Calculated properties

| compound | case | method | remark | result |
|---|---|---|---|---|
| bare Si(001)-2×1 surface | reaction SiH4(g) → SiH3* + H* (dissociative adsorption) at neighbouring atoms of two dimers in one row (bare Si and bare Si), 2.36 nm² supercell | rev-vdW-DF2//r2SCAN+rVV10 | not checked against measurements | adsorption energy before reaction (negative if bound) -0.39 eV |
| α-cristobalite SiO2(101) with single silanols (one OH per surface Si) at 4.9 per nm² | reaction O-Si(SiCl3)Cl2* + NH3 → O-Si(SiCl3)Cl(NH2)* + HCl (co-reactant's ligand exchange; following O-H* + Si2Cl6 → O-Si(SiCl3)Cl2* + HCl; the grafted Si is bonded to one O of the surface; SiCl3 = trichlorosilyl), 1.63 nm² supercell | ωB97M-V//r2SCAN+rVV10 | not checked against measurements | adsorption energy before reaction (negative if bound) -0.87 eV; reaction energy (from the separated reactants to the separated products) 0.16 eV; reaction energy (from the separated reactants to the adsorbed products, before desorption) -0.16 eV; desorption energy of the gaseous product 0.32 eV |